Computed values

β-trisilicon tetranitride, Al replacing Si next to Hf replacing Si, charge 0, spin 1/2, about Cs symmetry, nucleus: Si with 4 N at 1.69 to 1.76 Å, 3.63 Å from the atom with the most spin, mean of 2 alike / hybrid DFT (HSE06) / site spin magnetisation (Voronoi-cell integration) 0.000 electrons / d contribution to the site's PAW-sphere spin magnetisation 0.001 electrons
4H-SiC (P63mc), As on Si's site next to Mg on Si's site, 4H polytype, charge 0, spin 1/2, on the quasi-cubic site of Si and the quasi-cubic site of Si, about C1 symmetry, nucleus: Si with 4 C at 1.85 to 1.89 Å, 1.85 Å from the atom with the most spin, the higher in isotropic coupling's size of 2 such / DD-PBE0 on HSE06 geometries / site spin magnetisation (Voronoi-cell integration) 0.003 electrons
corundum (aluminum(III) oxide), Si replacing Al next to Zr replacing Al, charge +1, spin 1/2, about C1 symmetry, nucleus: Al with 6 O at 1.84 to 1.98 Å, 3.57 Å from the atom with the most spin / r2SCAN on HSE06 geometries (remark: this charge is never the stable one) / site spin magnetisation (Voronoi-cell integration) 0.002 electrons
sinoite (disilicon dinitride oxide), C replacing N next to C replacing N, charge -1, spin 1/2, about C1 symmetry, nucleus: Si with 1 O at 1.63 Å, 2 N at 1.73 to 1.74 Å and 1 C at 1.78 Å, 1.78 Å from the atom with the most spin / hybrid DFT (HSE06) / site spin magnetisation (Voronoi-cell integration) 0.020 electrons / atomic s spin population ρ_s (PAW sphere) -0.003 electrons / p-orbital spin population in the atom's PAW sphere -0.003 electrons / d contribution to the site's PAW-sphere spin magnetisation 0.009 electrons